First-principles data

With GGA-PBEsol, we obtain for the (110) surface of Hf3CuC (Cmcm) (6.3 Å film) a density of states within about 0.2 eV of the Fermi level of 0.659 states/eV per atom. With r²SCAN, we obtain for a K1 Na1 O2 Zn1(001) slab (C2/c, No. 15) (film 4.4 angstroms in thickness) an ionization energy of 3.81 eV. With r²SCAN, we obtain for Cd5STe4 (I4/m) a volume of 26.8 Å³/atom. Calculations on Ta2W3Mo4 (P-3m1) with GGA-PBEsol yield an elastic constant C44 of 146.2 GPa, a Poisson's ratio (Hill average) of 0.304, a longitudinal speed of sound in a polycrystal of 5.472 km/s, a transverse speed of sound in a polycrystal of 2.905 km/s and an elastic Debye temperature of 384.6 K. With r²SCAN, we obtain for a Ta3 V1(110) slab (Fm-3m, No. 225) (film 9.1 angstroms in thickness) a work function of 4.87 eV. Calculations on Er on the Gd site (site 2 of 2) in C-type Gd2O3 (1 of 16 replaced) with r²SCAN yield a net spin moment of the cell of 108 μB and a largest spin moment on one atom of 6.860 μB. Calculations on Ag substituting for In (5-fold site) in SrMgIn3 (I-4m2) (1 in 15) with vdW-DF-C09 (remark: doubtful: it includes the strain energy of another functional's geometry) yield a substitution energy of 0.00 eV. Calculations on Fe1 K3 O9 Ta2 (P-3m1, No. 164) with TM yield a largest spin moment on one atom of 2.158 μB.